Simulation summary

Crystal & Space group & System & Method & Remark & Result & lab value \\
\hline
TiRhCuSn & F-43m, cubic & Hf incorporated on the Ti sublattice, 1 in every 8 substituted & DFT (PBEsol) & - & calculated gap between filled and empty levels 0.000 eV & - \\
Ca3MgO4 & Pmmm & F substituting for O (site 2 of 3), 1 in 16 & DFT (r2SCAN) & doubtful: the moment doesn't fit the electron count, so bands are partly filled on this k-mesh & calculated widest gap near the Fermi level 4.448 eV; calculated gap between filled and empty levels 0.000 eV & - \\
Pd2Te3 & P-3m1, trigonal & (10-10) surface plane, 14.2 Å slab & HISS & doubtful: it includes the strain energy of another functional's geometry & surface energy 0.18 J/m2 & - \\
Cr3B2 & P4/mbm & - & HISS & - & calculated band gap 0.00 eV & Cr3B2 (phase not stated): band gap = 0 eV (metallic, no gap) \\
MnSeF & P3m1, trigonal & sheet, 3-layer-thick film & hybrid DFT (HSE06) & - & magnetic moment 1.33 μB/atom & - \\
MgCrAlO4 & Imma, orthorhombic & - & optB88-vdW & doubtful: it includes the strain energy of another functional's geometry & formation energy -2.71 eV/atom & - \\
ScRhNiZn & F-43m & Fe substituting for Ni, 1 in 8 & PET-OMat-S (machine-learned potential) & - & substitution energy 1.16 eV & - \\
HfZr2Pd & P4/mmm, tetragonal & Ni incorporated on the Pd sublattice, 1 in every 8 substituted & DFT (r2SCAN) & - & density of states within about 0.4 eV of the Fermi level 0.922 states/eV per atom & - \\
UPtAl & P-62m, hexagonal & (10-10) surface plane, 17.8 Å slab & DFT-LDA & - & work function 3.35 eV & - \\
ZrSHCl & R3m & sheet, 2 layers & rev-vdW-DF2 & - & hole mass (harmonic mean over directions) 0.626 m_e & - \\
Au4Ag3In2 & C2/m, monoclinic & - & PBEsol+D3 & - & density of states within about 0.2 eV of the Fermi level 0.294 states/eV per atom & - \\
Mn2FeCo & Cm, monoclinic & - & hybrid DFT (HSE06) & - & calculated band gap 0.00 eV & - \\